Computed values

1. ZrAgZnC2 in I-4m2, at 1.5 GPa: MACE-MPA-0 (machine-learned potential) lowest Γ-point phonon frequency excluding acoustic modes (imaginary reported as negative) 50.24 cm⁻¹
2. InGaAl2N4 in P3m1, +3% uniaxial deformation along [0001]: PBE lowest Γ-point phonon frequency excluding acoustic modes (imaginary reported as negative) 83.71 cm⁻¹
3. TiSi$_{2}$O$_{6}$ in C222: rigid-ion Morse (force field) lowest Γ-point phonon frequency excluding acoustic modes (imaginary reported as negative) -55.29 cm⁻¹
4. CaH$_{2}$O$_{2}$, 2D form, in-plane ε$_{xx}$ = ε$_{yy}$ = +3%: PW91 lowest Γ-point phonon frequency excluding acoustic modes (imaginary reported as negative) 224.4 cm⁻¹
5. InAl$_{3}$N$_{4}$ in P3m1, 5 GPa: PBEsol lowest Γ-point phonon frequency excluding acoustic modes (imaginary reported as negative) 92.45 cm⁻¹, average ε$_{∞}$ 5.302, static refractive index n(0) averaged over directions 2.303
6. ZrSiS in P4/nmm: PBEsol lowest Γ-point phonon frequency excluding acoustic modes (imaginary reported as negative) 133.5 cm⁻¹
7. Ta2MoO8 in Cmmm: PET-OMAD-S (machine-learned potential) lowest Γ-point phonon frequency excluding acoustic modes (imaginary reported as negative) -354.1 cm⁻¹
8. YScIn2O6 in R3: MACE-MPA-0 (machine-learned potential) lowest Γ-point phonon frequency excluding acoustic modes (imaginary reported as negative) 134.0 cm⁻¹
9. In$_{2}$PSb in P$\bar{4}$m2, using the In$_{2}$AsSb cell parameters: PBE+D3 lowest Γ-point phonon frequency excluding acoustic modes (imaginary reported as negative) 35.58 cm⁻¹
10. chalcopyrite AgGaS2 in I-42d: LDA lowest Γ-point phonon frequency excluding acoustic modes (imaginary reported as negative) 31.11 cm⁻¹
11. FeCo7 in Cmm2: EAM (force field) lowest Γ-point phonon frequency excluding acoustic modes (imaginary reported as negative) 121.6 cm⁻¹
12. W$_{2}$Mo$_{2}$S$_{3}$Te$_{5}$ in Pm: PET-MAD-S 1.6+D3(BJ) (machine-learned potential) lowest Γ-point phonon frequency excluding acoustic modes (imaginary reported as negative) 15.40 cm⁻¹